LAK ΔSCF on r2SCAN geometries run on amorphous indium gallium zinc oxide with an atomic ratio of In:Ga:Zn = 4:2:3, Zn atom (neighbours O at 1.87, 1.96, 1.99 and 2.13 Å; nearest metal Zn at 3.12 Å), melt-quench model no. 6, without defects (remark: not checked against measurements; a learned potential made the glass) finished: core-level Zn 2p binding-energy shift (relative to its element's mean in the defect-free film) = 0.25 eV
r2SCAN ΔSCF run on rutile tin dioxide (P4₂/mnm), Zn_Sn–Nb_Sn complex, charge -1, atom: Zn with 6 O at 2.04 to 2.32 Å, part of the defect (remark: such values missed their lab check, which had only other elements) finished: core-level Zn 2p binding-energy shift (relative to Zn on Sn's site at charge -2) = 0.95 eV, initial-state part of the Zn 2p shift (relative to Zn on Sn's site at charge -2) = 0.98 eV, final-state (screening) part of the Zn 2p shift (relative to Zn on Sn's site at charge -2) = -0.03 eV
r2SCAN ΔSCF run on amorphous InGaZnO4 of low density (5.53 g/cm³), Zn atom (neighbours O at 1.92, 1.96 and 2.15 Å; H at 1.61 Å; nearest metal Zn at 2.83 Å; 1.61 Å from the defect) at interstitial H (charge -1; as H on metal; nearest metals Zn at 1.6 Å, Zn at 1.7 Å, Zn at 2.9 Å, Zn at 3.1 Å and In at 3.3 Å) (remark: not checked against measurements; a learned potential made the glass; usually not the lowest form at this charge; without the cell's charged background, about 0.2 eV higher per unit of positive charge) finished: core-level Zn 2p binding-energy shift (relative to its element's mean in the defect-free film) = -0.36 eV
LAK ΔSCF on r2SCAN geometries run on amorphous indium gallium zinc oxide with an atomic ratio of In:Ga:Zn = 1:1:4, metal with a share of the trapped electrons at interstitial H (charge -1; with two electrons trapped on metals) (remark: not checked against measurements; a learned potential made the glass; without the cell's charged background, about 0.2 eV higher per unit of positive charge; most sites may ionize in a larger cell; some sites include a lasting rearrangement of the glass; most sites are probably less stable than at charge +1) finished: core-level Zn 2p binding-energy shift (relative to its element's mean in the defect-free film, mean over 9 sites where that is Zn) = -0.18 eV, core-level Zn 2p binding-energy shift (relative to its element's mean in the defect-free film, lowest of 9 sites where that is Zn) = -0.72 eV, core-level Zn 2p binding-energy shift (relative to its element's mean in the defect-free film, highest of 9 sites where that is Zn) = 0.24 eV
r2SCAN ΔSCF run on amorphous indium gallium zinc oxide with an atomic ratio of In:Ga:Zn = 1:3:6, Zn atom (neighbours O at 1.90, 1.95, 1.97 and 2.10 Å; nearest metal Zn at 2.75 Å), melt-quench model no. 2, without defects (remark: not checked against measurements; a learned potential made the glass) finished: core-level Zn 2p binding-energy shift (relative to its element's mean in the defect-free film) = 0.01 eV
HSE06 ΔSCF on r2SCAN geometries run on amorphous GaZnO_x (Ga/Zn = 2/1), Zn atom (neighbours O at 1.82 and 1.92 Å; H at 1.58 Å; nearest metal Zn at 2.78 Å; 1.58 Å from the defect) at interstitial H (charge -1; as H on metal; nearest metals Zn at 1.6 Å, Zn at 1.7 Å, Zn at 2.4 Å, Zn at 2.8 Å and Ga at 3.5 Å) (remark: not checked against measurements; a learned potential made the glass; usually not the lowest form at this charge; includes a lasting rearrangement of the glass; without the cell's charged background, about 0.2 eV higher per unit of positive charge) finished: core-level Zn 2p binding-energy shift (relative to its element's mean in the defect-free film) = 0.23 eV
HSE06 ΔSCF on r2SCAN geometries run on amorphous InZnO_x (In/Zn = 1/2), Zn atom (with a share of the trapped electrons; neighbours O at 1.95, 1.96 and 2.07 Å; nearest metal In at 2.58 Å; 3.04 Å from the defect) at interstitial H (charge -1; as a hydroxyl; nearest metals Zn at 2.3 Å, Zn at 2.4 Å, Zn at 2.5 Å, In at 2.8 Å and Zn at 3.0 Å) (remark: not checked against measurements; a learned potential made the glass; metals trap two of the electrons, and in HSE06 such forms are almost never as stable as charge +1; without the cell's charged background, about 0.2 eV higher per unit of positive charge) finished: core-level Zn 2p binding-energy shift (relative to its element's mean in the defect-free film) = -0.04 eV
LAK ΔSCF on r2SCAN geometries run on amorphous In-Ga-Zn oxide (In:Ga:Zn = 1:1:2), Zn atom (neighbours O at 1.87, 1.91 and 1.99 Å; H at 1.74 Å; nearest metal Ga at 2.98 Å; 1.74 Å from the defect) at an O vacancy holding two H (charge +2; as one H on metal and a hydroxyl; the missing O was bonded to 2 In and 2 Zn; nearest metals Zn at 1.8 Å, In at 2.1 Å, In at 2.4 Å, Zn at 3.0 Å and Ga at 3.4 Å) (remark: not checked against measurements; a learned potential made the glass; without the cell's charged background, about 0.2 eV higher per unit of positive charge) finished: core-level Zn 2p binding-energy shift (relative to its element's mean in the defect-free film) = -0.04 eV
HSE06 ΔSCF on r2SCAN geometries run on amorphous Ga-Zn oxide (Ga:Zn = 1:5), Zn atom (neighbours O at 1.94, 2.10 and 2.13 Å; H at 1.68 Å; nearest metal Zn at 2.71 Å; 1.68 Å from the defect) at interstitial H (charge -1; as H on metal; nearest metals Zn at 1.7 Å, Zn at 2.0 Å, Zn at 2.2 Å, Zn at 3.0 Å and Ga at 3.2 Å) (remark: not checked against measurements; a learned potential made the glass; usually not the lowest form at this charge; without the cell's charged background, about 0.2 eV higher per unit of positive charge) finished: core-level Zn 2p binding-energy shift (relative to its element's mean in the defect-free film) = -0.04 eV
HSE06 ΔSCF run on bilayer of a-HfO₂ on top of a-InGa₃Zn₂O₈, Zn atom (bonded to 4 O at 1.89 to 2.12 Å; 6.2 Å into the amorphous InGa3Zn2O8 from the interface) in a stack (remark: atoms' shifts narrowly missed their lab check; one small model of the interface) finished: core-level Zn 2p binding-energy shift (relative to the mean line inside the amorphous InGa3Zn2O8) = 0.33 eV
LAK ΔSCF on r2SCAN geometries run on amorphous In-Ga-Zn oxide (In:Ga:Zn = 2:1:1), Zn atom (neighbours O at 1.92, 1.98, 1.99 and 2.06 Å; nearest metal Zn at 2.71 Å), defect-free, quenched sample 6 (remark: not checked against measurements; a learned potential made the glass) finished: core-level Zn 2p binding-energy shift (relative to its element's mean in the defect-free film) = -0.01 eV
HSE06 ΔSCF on r2SCAN geometries run on wurtzite zinc oxide, point defect Ti_Zn, charge +2, atom: Zn with 4 O at 1.94 to 2.10 Å, 3.3 Å from the defect (remark: such values missed their lab check, which had only other elements) finished: core-level Zn 2p binding-energy shift (relative to the perfect crystal) = 1.07 eV
LAK ΔSCF on r2SCAN geometries run on amorphous indium gallium zinc oxide with an atomic ratio of In:Ga:Zn = 3:1:2, Zn atom (neighbours O at 2.05, 2.11, 2.18, 2.23 and 2.26 Å; H at 1.80 Å; nearest metal Zn at 2.86 Å; 1.77 Å from the defect) at an O vacancy holding one H (charge +1; as H on metal; the missing O was bonded to 2 In and 2 Zn; nearest metals Zn at 1.8 Å, In at 2.1 Å, In at 2.5 Å, Zn at 2.6 Å and In at 3.1 Å) (remark: not checked against measurements; a learned potential made the glass; without the cell's charged background, about 0.2 eV higher per unit of positive charge) finished: core-level Zn 2p binding-energy shift (relative to its element's mean in the defect-free film) = 0.33 eV
HSE06 ΔSCF on r2SCAN geometries run on amorphous indium gallium zinc oxide with an atomic ratio of In:Ga:Zn = 2:2:1, Zn atom (neighbours O at 1.94, 2.01, 2.06 and 2.13 Å; H at 1.91 Å; nearest metal Zn at 2.99 Å; 1.91 Å from the defect) at interstitial H (charge -1; as H on metal; nearest metals Zn at 1.9 Å, In at 1.9 Å, In at 2.1 Å, In at 3.2 Å and In at 3.3 Å) (remark: not checked against measurements; a learned potential made the glass; usually not the lowest form at this charge; without the cell's charged background, about 0.2 eV higher per unit of positive charge) finished: core-level Zn 2p binding-energy shift (relative to its element's mean in the defect-free film) = -0.43 eV
r2SCAN ΔSCF run on amorphous InZnO_x (In/Zn = 1/5), Zn atom (neighbours O at 1.93, 1.94, 2.04 and 2.10 Å; nearest metal Zn at 2.79 Å), melt-quench model no. 2, without defects (remark: not checked against measurements; a learned potential made the glass) finished: core-level Zn 2p binding-energy shift (relative to its element's mean in the defect-free film) = 0.03 eV
HSE06 ΔSCF on r2SCAN geometries run on amorphous GaZnO_x (Ga/Zn = 1/1), Zn atom (with a share of the trapped electrons; neighbours O at 1.99, 2.02 and 2.02 Å; nearest metal Ga at 2.62 Å; 1.97 Å from the defect) at an O vacancy holding one H (charge -1; as H on metal; the missing O was bonded to 1 Ga and 3 Zn; nearest metals Ga at 1.5 Å, Zn at 1.7 Å, Zn at 1.8 Å, Zn at 2.0 Å and Ga at 3.3 Å) (remark: not checked against measurements; a learned potential made the glass; metals trap two of the electrons, and in HSE06 such forms are almost never as stable as charge +1; without the cell's charged background, about 0.2 eV higher per unit of positive charge) finished: core-level Zn 2p binding-energy shift (relative to its element's mean in the defect-free film) = 0.29 eV
HSE06 ΔSCF on r2SCAN geometries run on amorphous indium gallium zinc oxide with an atomic ratio of In:Ga:Zn = 5:1:6, Zn atom (with a share of the trapped electrons; neighbours O at 1.96, 1.98 and 2.01 Å; nearest metal Zn at 2.39 Å; 6.14 Å from the defect) at interstitial H (charge -1; as a hydroxyl; nearest metals Zn at 2.3 Å, Zn at 2.4 Å, Zn at 2.8 Å, Zn at 2.8 Å and In at 2.8 Å) (remark: not checked against measurements; a learned potential made the glass; it may ionize in a larger cell; metals trap two of the electrons, and in HSE06 such forms are almost never as stable as charge +1; includes a lasting rearrangement of the glass; without the cell's charged background, about 0.2 eV higher per unit of positive charge) finished: core-level Zn 2p binding-energy shift (relative to its element's mean in the defect-free film) = 0.02 eV
HSE06 ΔSCF on r2SCAN geometries run on amorphous In-Zn oxide (In:Zn = 1:1), Zn atom (neighbours O at 1.94, 1.94, 2.03, 2.25 and 2.27 Å; nearest metal Zn at 2.94 Å; 2.42 Å from the defect) at interstitial H (charge +1; as a hydroxyl; nearest metals Zn at 2.4 Å, In at 2.5 Å, Zn at 2.6 Å, In at 2.6 Å and In at 2.7 Å) (remark: not checked against measurements; a learned potential made the glass; without the cell's charged background, about 0.2 eV higher per unit of positive charge) finished: core-level Zn 2p binding-energy shift (relative to its element's mean in the defect-free film) = -0.16 eV